As$_4$BaCaZn$_4$ [No. 65] / HSE06+BSE / median optical excitation energy: 3.617 eV
BiO$_7$SbSi$_2$ [No. 5] / DFT (PBEsol) / median optical excitation energy: 6.984 eV
HgMg$_2$O$_3$ [No. 10] / r2SCAN meta-GGA / median optical excitation energy: 5.912 eV
bismuth selenide [No. 11] / optPBE-vdW / median optical excitation energy: 2.729 eV
AgNbO3 [C2/m] / LAK / median optical excitation energy: 6.955 eV
Pt$_2$Se$_6$Ti [No. 12] / r2SCAN+D3(BJ) / median optical excitation energy: 2.103 eV
ZrSnSi2O8 [I-4], +3% biaxial strain in the (001) plane / DFT (PBEsol) / median optical excitation energy: 8.689 eV / strain-induced change in total energy: 22.78 meV per atom / avg. in-plane stress (+ = tension): 12.13 GPa
SiSSe [P21/c] / rev-vdW-DF2 / median optical excitation energy: 5.921 eV
AsGa$_5$P$_2$Sb$_2$ [No. 119] / DFT (PBEsol) / median optical excitation energy: 3.489 eV
BeS$_4$Te$_2$Zn$_5$ [No. 146] / r2SCAN meta-GGA / median optical excitation energy: 5.989 eV
SrSbAsO6 [P312], +4.5% shear strain between [1-100] and [0001] / DFT (PBEsol) / median optical excitation energy: 9.429 eV / strain-induced change in total energy: 3.751 meV per atom / shear stress component: 1.964 GPa
chalcopyrite magnesium silicon arsenide, under biaxial strain of -4.5% in the (100) plane, other dimensions fixed / DFT (PBEsol) / median optical excitation energy: 4.157 eV / strain-induced change in total energy: 45.01 meV per atom / avg. in-plane stress (+ = tension): -7.416 GPa
HfS$_3$Se$_3$Zr$_2$ [No. 146] / DFT-LDA / median optical excitation energy: 2.307 eV
Ag$_2$GaInO$_4$ [No. 149] / M06-HF / median optical excitation energy: 16.40 eV
BiCs$_4$O$_5$Sb [No. 8] / mBJ / median optical excitation energy: 8.626 eV
cobalt(III) chloride [No. 148] / AK13 / median optical excitation energy: 3.997 eV